Calculated properties

vdW-DF2 run on BaRaCaWO6 (F-43m) finished: formation energy = -3.19 eV/atom
LAK run on Pb4SnS3Se2 (Imm2) (remark: doubtful: it includes the strain energy of another functional's geometry) finished: formation energy = -0.62 eV/atom
DFT (r2SCAN) run on ordered SrAuAs0.75P0.25 (Imm2) (remark: doubtful: it includes the strain energy of another functional's geometry) finished: formation energy = -0.95 eV/atom
hybrid DFT (HSE06) run on CaLa2PtN (P4/mmm) finished: formation energy = -0.89 eV/atom
rSCAN run on KClF2 (R-3m) (remark: doubtful: it includes the strain energy of another functional's geometry) finished: formation energy = -1.79 eV/atom
optB88-vdW run on Mg2YAg3 (P4/mmm) finished: formation energy = -0.29 eV/atom
SG4 run on Zr2InSn (P4/mmm) finished: formation energy = -0.48 eV/atom
LAK run on Pb5Sn2S5Se2 (R3m) (remark: doubtful: it includes the strain energy of another functional's geometry) finished: formation energy = -0.63 eV/atom
r2SCAN+rVV10 run on RhSn2 (Fm-3m) finished: formation energy = -0.43 eV/atom
DFT (PBEsol) run on PtSnS (Pca21) finished: formation energy = -0.65 eV/atom
PET-OMat-S (machine-learned potential) run on ordered Ge0.4Si0.6 (P63/mmc) finished: formation energy = 0.38 eV/atom
TM run on BaMgAgBi (F-43m) finished: formation energy = -0.27 eV/atom
DFT (LDA) run on AlBAsSb (R3m) (remark: doubtful: it includes the strain energy of another functional's geometry) finished: formation energy = 0.36 eV/atom
N12 run on LiCd2InTe4 (I-42m) finished: formation energy = -0.46 eV/atom
PET-OMAD-S (machine-learned potential) run on Ti4AsPS4 (P2/m) (remark: doubtful: it includes the strain energy of another functional's geometry) finished: formation energy = -1.25 eV/atom
hybrid DFT (HSE06) run on In3Ga2Al2Sb7 (I-4m2) finished: formation energy = -0.24 eV/atom